We ran MACE-MPA-0 (machine-learned potential) on Mg4Au4GaHg3 (P-43m) and found that its bulk elastic modulus is 52 GPa.

When YHf₂N₃ (yttrium hafnium nitride) (I4/mmm) is calculated with GGA-PBEsol, the bulk elastic modulus is 242 GPa.

When CaLaAgGa (F-43m) is calculated with PET-OMat-S (machine-learned potential), the bulk elastic modulus is 46 GPa.

When Lu₄N₃ (lutetium nitride) (I4/mmm) is calculated with GGA-PBEsol, the bulk elastic modulus is 149 GPa.

When intermetallic Y₂ScZn₃ (P4/mmm) is calculated with PET-OMAD-S (machine-learned potential), the bulk elastic modulus is 64 GPa.

We ran GGA-PBEsol on YSc₅N₆ (yttrium scandium nitride) (P-3m1) and found that its bulk elastic modulus is 204 GPa.

We ran GGA-PBEsol on Al₅AsSb₄ (I-4m2) and found that its bulk elastic modulus is 57 GPa.

When Hg₂ZnSTe₂ (Cm) is calculated with GGA-PBEsol, the bulk elastic modulus is 50 GPa.

When intermetallic MgHfCu₂Ga₂ (P-3m1) is calculated with PET-OMAD-S (machine-learned potential), the bulk elastic modulus is 84 GPa.

When Ba₆Bi₃IBr₂ (C2/m) is calculated with GGA-PBEsol, the bulk elastic modulus is 21 GPa.

When CsKIn₂Cl₆ (cesium potassium indium chloride) (R3) is calculated with GGA-PBEsol, the bulk elastic modulus is 19 GPa.

When RhPdNi₂Ge₂ (rhodium palladium nickel germanide) (P4mm) is calculated with GGA-PBEsol, the bulk elastic modulus is 204 GPa.

When BaCuSn₂Ge (barium copper tin germanide) (I4mm) is calculated with GGA-PBEsol, the bulk elastic modulus is 61 GPa.

We ran GGA-PBEsol on Cs₂BiOF₅ (I4mm) and found that its bulk elastic modulus is 11 GPa.

We ran HSE on ZrTi₃N₂ (zirconium titanium nitride) (Amm2) and found that its bulk elastic modulus is 214 GPa.

When NaScIn₂Cl₆ (sodium scandium indium chloride) (R3) is calculated with GGA-PBEsol, the bulk elastic modulus is 18 GPa.

When LuGaAl2Se6 (R3m) is calculated with MACE-MPA-0+D3(BJ) (machine-learned potential), the bulk elastic modulus is 42 GPa.

When intermetallic MgLa₄Al (P4/mmm) is calculated with PET-MAD-S 1.6 (machine-learned potential) (remark: doubtful: it relaxed to a cell whose proportions differ from the given one's by over 8%), the bulk elastic modulus is 33 GPa.

When Sr₂Sn₄Sb₃As (Cm) is calculated with PET-OMAD-S (machine-learned potential), the bulk elastic modulus is 39 GPa.

We ran GGA-PBEsol on YIn₆GaN₈ (yttrium indium gallium nitride) (P3m1) and found that its bulk elastic modulus is 135 GPa.

We ran GGA-PBEsol on Pd6Cu2AuZn3 (Cmmm) and found that its bulk elastic modulus is 176 GPa.

We ran HSE06+D3(BJ) on ReMo₃Se₈ (rhenium molybdenum selenide) (P-6m2) and found that its bulk elastic modulus is 63 GPa.

We ran GGA-PBEsol on Ca₂CdP₂ (calcium cadmium phosphide) (P3m1) and found that its bulk elastic modulus is 53 GPa.

We ran GGA-PBEsol on Cs₂PuBrCl₅ (Cm) and found that its bulk elastic modulus is 12 GPa.

We ran GGA-PBEsol on Ga₂Al₂N₃P (Cmm2) and found that its bulk elastic modulus is 151 GPa.

We ran PET-OMat-S (machine-learned potential) on intermetallic Mo₂Co₃Ni (P-6m2) and found that its bulk elastic modulus is 202 GPa.

When intermetallic CaMgZnAl (F-43m) is calculated with PET-MAD-S 1.6 (machine-learned potential), the bulk elastic modulus is 42 GPa.

We ran SevenNet-l3i5 (machine-learned potential) on intermetallic Mo₃Rh₂Pt (P3m1) and found that its bulk elastic modulus is 241 GPa.

We ran GGA-PBEsol on Y₆P₃Te₂S (C2/m) and found that its bulk elastic modulus is 83 GPa.

When intermetallic Y₂PtAg (Fm-3m) is calculated with HSE, the bulk elastic modulus is 91 GPa.

We ran SevenNet-0 (machine-learned potential) on SrCu₃Si₂ (strontium copper silicide) (P6/mmm) and found that its bulk elastic modulus is 106 GPa.

We ran GGA-PBEsol on intermetallic CdAl₅ (P-1) and found that its bulk elastic modulus is 75 GPa.